Calculated properties

r2SCAN+rVV10//rev-vdW-DF2 run on decomposition of surface-bound BHBr2 to surface-bound BHBr and bromine adatom on Mo(110) (remark: not checked against measurements) finished: ΔrE for separately adsorbed species = -1.25 eV
rev-vdW-DF2 run on reaction Al(CH3CH(CH2)CH3)(Cp)* → Al(Cp)* + CH3CH(CH2)CH3* on Al-terminated Al3Ta(110) (remark: this method puts whole depositions too far uphill) finished: ΔrE for separately adsorbed species = 0.17 eV